First-principles data

1. amorphous Si2N2O, reaction Si-N + H2S → Si-SH + H-N of one molecule with one Si-N bond, at one 1.72 Å bond picked for a low transition state, with the attacked Si bonded to 1 O and 3 N, and the leaving N to 3 Si at angles of 87° and 122° to the bond: PBE0-D3(BJ) on r2SCAN+rVV10 geometries (remark: barely checked against measurements; a learned potential made the glass; probably about 0.2 eV too low, to judge by coupled cluster on molecules; the attacked bond doesn't fully break) relative TS energy ΔETS (w.r.t. the gas-phase reactant and guest-free glass) 1.01 eV, reaction barrier measured from the molecule's most stable state beside the bond 0.89 eV
2. Si40C44H60 model of a-SiC:H at 42 at% H, reaction Si-CH3 + CH3OH → Si-OCH3 + CH4 of one molecule with one Si-CH3 bond, minimum over the sampled bonds of this type: PBE0-D3(BJ) on r2SCAN+rVV10 geometries (remark: barely checked against measurements; the glass is a bond-switching model; probably about 0.2 eV too low, to judge by coupled cluster on molecules) relative TS energy ΔETS (w.r.t. the gas-phase reactant and guest-free glass) 1.65 eV
3. a-SnO2, reaction Sn-O + NH3 → Sn-NH2 + H-O of one molecule with one Sn-O bond, minimum over the sampled bonds of this type: r2SCAN on r2SCAN+rVV10 geometries (remark: barely checked against measurements; a learned potential made the glass; probably about 0.2 eV too low, to judge by coupled cluster on molecules; the search is unsure in glasses with a metal; the attacked bond doesn't fully break) relative TS energy ΔETS (w.r.t. the gas-phase reactant and guest-free glass) 0.34 eV
4. amorphous SiOₓ with x = 1.5 (modelled as Si44O66), reaction Si-O + HCl → Si-Cl + H-O of one molecule with one Si-O bond, at one 1.63 Å bond picked for a low product, with the attacked Si bonded to 4 O, and the leaving O to 2 Si at an angle of 153° to the bond: r2SCAN on r2SCAN+rVV10 geometries (remark: barely checked against measurements; the glass is a bond-switching model; probably about 0.2 eV too low, to judge by coupled cluster on molecules) relative TS energy ΔETS (w.r.t. the gas-phase reactant and guest-free glass) 1.42 eV, reaction barrier measured from the molecule's most stable state beside the bond 1.23 eV
5. B- and P-doped silica glass with B:P:Si = 3:2:14 (simulated as Si28B6P4O75), reaction B-O + HBr → B-Br + H-O of one molecule with one B-O bond, one scissile bond (1.37 Å, chosen for a low TS), attacked B center bound to 3 O, leaving-group O to 1 B and 1 Si at 118° to the scissile bond: PBE0-D3(BJ) on r2SCAN+rVV10 geometries (remark: barely checked against measurements; the glass is a bond-switching model; probably about 0.2 eV too low, to judge by coupled cluster on molecules; the attacked bond doesn't fully break) relative TS energy ΔETS (w.r.t. the gas-phase reactant and guest-free glass) 0.69 eV, reaction barrier measured from the molecule's most stable state beside the bond 1.10 eV